Calculated properties

At the r²SCAN level, C-for-O substitution in the TiN(001)/a-HfO₂/TiN(001) stack (excess O: 5.2 nm⁻²) (8.1 Å from the electrode's outer plane at interface 1, in the amorphous HfO2, at a site bonded to 4 Hf, 8.6×10¹³ per cm²) (remark: one site in one model; the defect moves or rebonds away from this site; includes another atom's leaving its site) shows a defect-to-electrode electron transfer (Bader charge analysis) of 1.47, a Bader charge on C of 1.21 e and a shortest bond distance from the C atom, to a neighboring O of 1.31 Å.